Calculated properties

Calculations on I-42d CuGaTe2(110) on I-42d CdSnAs2(110) with r²SCAN+rVV10 with dielectric-dependent hybrid r²SCAN band edges (remark: not checked against measurements) yield a valence band offset (film relative to the substrate) of 0.22 eV and a conduction band offset (film relative to the substrate) of 1.17 eV.

With r²SCAN+rVV10 with HSE06 band edges, we obtain for an arsenic telluride (201)/Ba2ZnN2(110) stack a valence band offset (film relative to the substrate) of -0.27 eV and a conduction band offset (film relative to the substrate) of -0.79 eV.

With r²SCAN+rVV10 with HSE06 band edges, we obtain for a cadmium silicon arsenide (110)/gallium arsenide (110) stack (remark: not checked against measurements) a valence band offset (film relative to the substrate) of -0.21 eV and a conduction band offset (film relative to the substrate) of -0.06 eV.

Calculations on a gallium arsenide (110)/LuNiSb(110) stack with r²SCAN+rVV10 with HSE06 band edges yield a valence band offset (film relative to the substrate) of -0.46 eV and a conduction band offset (film relative to the substrate) of 0.50 eV.

With r²SCAN+rVV10 with HSE06 band edges, we obtain for an AgCu2PS4(110)/barium zincate (0001) stack a valence band offset (film relative to the substrate) of 1.71 eV and a conduction band offset (film relative to the substrate) of 0.23 eV.

Calculations on a copper vanadium selenide (110)/zinc aluminate (110) stack with r²SCAN+rVV10 with HSE06 band edges yield a valence band offset (film relative to the substrate) of 3.11 eV and a conduction band offset (film relative to the substrate) of -1.23 eV.

With r²SCAN+rVV10 with HSE06 band edges, we obtain for a hafnium oxide (010) [Pbca]/ferroelectric orthorhombic zirconia(100) stack a valence band offset (film relative to the substrate) of -0.29 eV and a conduction band offset (film relative to the substrate) of 0.22 eV.

Calculations on F-43m BP(110) on Pnma CaTiO3(001) with r²SCAN+rVV10 with HSE06 band edges yield a valence band offset (film relative to the substrate) of 3.49 eV and a conduction band offset (film relative to the substrate) of 1.51 eV.